Computed values

Within PBE0-D3(BJ)//ωB97X-D3(BJ), the Br⁻ + Hf channel in DEA to gaseous HfBr (remark: not checked against measurements; an atom's spin-orbit lowering may be too small) is found to have a thermochemical threshold energy at 0 K of 1.08 eV.
Within r²SCAN-D4//ωB97X-D3(BJ), the dissociation of an isolated PO(OH)2 molecule into P(OH)2 and O⁻ upon capture of a free electron (remark: not checked against measurements) is found to have a thermochemical threshold energy at 0 K of 4.10 eV.
Within r²SCAN-D4//ωB97X-D3(BJ), the gas-phase dissociative electron attachment e⁻ + EtPO3H2 → CH3CH2P(O)OH⁻ + OH (parent molecule: ethylphosphonic acid) (remark: not checked against measurements) is found to have a thermochemical threshold energy at 0 K of 3.25 eV.
Within r²SCAN-D4//ωB97X-D3(BJ), the gas-phase dissociative ionization e⁻ + Mg(SiH3)Cl → MgCl⁺ + SiH3 + 2 e⁻ (remark: not checked against measurements) is found to have a thermochemical threshold energy at 0 K of 10.11 eV.
the gas-phase dissociative electron attachment e⁻ + Al(CH2SiMe3)Cl2 → Al(CH2SiMe3)Cl + Cl⁻ was studied in ωB97M-V//ωB97X-D3(BJ) (remark: not checked against measurements), where its thermochemical threshold energy at 0 K equals 1.61 eV.
Within CCSD(T)//ωB97X-D3(BJ), the InH3⁺ (weakly bound cluster of fragments) + PH3 + 2e⁻ product channel of electron collisions with InH3(PH3) in the gas phase (remark: not checked against measurements) is found to have a thermochemical threshold energy at 0 K of 10.00 eV.
the gas-phase dissociative electron attachment e⁻ + InMe2(NH3) → InMe(NH3)⁻ (as loosely held pieces) + CH3 was studied in ωB97M-V//ωB97X-D3(BJ) (remark: not checked against measurements), where its thermochemical threshold energy at 0 K equals 1.38 eV.
the gas-phase dissociative electron attachment e⁻ + HfCl(NH3) → HfCl⁻ + NH3 was studied in PBE0-D3(BJ)//ωB97X-D3(BJ) (remark: not checked against measurements), where its thermochemical threshold energy at 0 K equals 0.64 eV.
the gas-phase ion-pair process e⁻ + TaF3(NH2) → TaF3⁺ + NH2⁻ + e⁻ was studied in r²SCAN-D4//ωB97X-D3(BJ) (remark: not checked against measurements), where its thermochemical threshold energy at 0 K equals 11.28 eV.
Within PBE0-D3(BJ)//ωB97X-D3(BJ), the gas-phase dissociative electron attachment e⁻ + AlCpMe2 → AlMe2⁻ + Cp (remark: not checked against measurements) is found to have a thermochemical threshold energy at 0 K of 2.54 eV.
Within B2GP-PLYP-D3(BJ)//ωB97X-D3(BJ), the formation of the MoHF⁺/H⁻ ion pair in electron collisions with free MoH2F molecules (remark: not checked against measurements) is found to have a thermochemical threshold energy at 0 K of 10.51 eV.
the gas-phase ion-pair formation e⁻ + SnH3(vinyl) → SnH3⁻ + C2H3⁺ + e⁻ was studied in B2GP-PLYP-D3(BJ)//ωB97X-D3(BJ) (remark: not checked against measurements), where its thermochemical threshold energy at 0 K equals 10.00 eV.
Within PBE0-D3(BJ)//ωB97X-D3(BJ), the gas-phase dissociative electron attachment e⁻ + Zn(OMe)2 → Zn(OMe) + OCH3⁻ (remark: not checked against measurements) is found to have a thermochemical threshold energy at 0 K of 1.92 eV.
Within PBE0-D3(BJ)//ωB97X-D3(BJ), the gas-phase dissociative electron attachment e⁻ + Os(OH) → Os⁻ + OH (remark: not checked against measurements) is found to have a thermochemical threshold energy at 0 K of 2.69 eV.
the gas-phase dissociative electron attachment e⁻ + SbHMe2 → SbHMe⁻ + CH3 was studied in B2GP-PLYP-D3(BJ)//ωB97X-D3(BJ) (remark: not checked against measurements), where its thermochemical threshold energy at 0 K equals 1.39 eV.
the formation of the GeCl3⁺/Br⁻ ion pair in electron collisions with free GeCl3Br molecules was studied in ωB97M-V//ωB97X-D3(BJ) (remark: not checked against measurements), where its thermochemical threshold energy at 0 K equals 8.35 eV.
gas-phase negative ion formation via e⁻ + TeO(OH) → Te(OH)⁻ + O was studied in r²SCAN-D4//ωB97X-D3(BJ) (remark: not checked against measurements), where its thermochemical threshold energy at 0 K equals 2.31 eV.
the gas-phase ion-pair formation e⁻ + SiH2F(NsBu2) → SiHF(NsBu2)⁺ + H⁻ + e⁻ was studied in PBE0-D3(BJ)//ωB97X-D3(BJ) (remark: not checked against measurements), where its thermochemical threshold energy at 0 K equals 9.36 eV.
Within ωB97M-V//ωB97X-D3(BJ), the gas-phase dissociative ionization e⁻ + CH3CF=CH2 → CH2=CF⁺ + CH3 + 2 e⁻ (parent molecule: 2-fluoropropene) is found to have a thermochemical threshold energy at 0 K of 13.22 eV.
Within PBE0-D3(BJ)//ωB97X-D3(BJ), the gas-phase dissociative ionization e⁻ + TiF4(NCMe) → TiF4 + MeCN⁺ + 2 e⁻ (NCMe: acetonitrile) (remark: not checked against measurements) is found to have a thermochemical threshold energy at 0 K of 12.28 eV.
the gas-phase dissociative ionization e⁻ + InH2(NMe3) → InH2 + NMe3⁺ + 2 e⁻ was studied in r²SCAN-D4//ωB97X-D3(BJ) (remark: not checked against measurements), where its thermochemical threshold energy at 0 K equals 8.26 eV.
Within ωB97M-V//ωB97X-D3(BJ), the gas-phase dissociative ionization e⁻ + ReS2 → ReS + S⁺ + 2 e⁻ (remark: not checked against measurements; a ground state's spin is unsure) is found to have a thermochemical threshold energy at 0 K of 15.38 eV.
Within B2GP-PLYP-D3(BJ)//ωB97X-D3(BJ), electron-induced heterolytic cleavage of gas-phase Se(OH) into the Se cation and the OH anion (remark: not checked against measurements) is found to have a thermochemical threshold energy at 0 K of 10.65 eV.
the gas-phase dissociative ionization e⁻ + CH3CHFCH3 → iPr⁺ + F + 2 e⁻ (parent molecule: 2-fluoropropane) was studied in B2GP-PLYP-D3(BJ)//ωB97X-D3(BJ) (remark: this method's mean absolute error is over its lab check's limit), where its thermochemical threshold energy at 0 K equals 12.14 eV.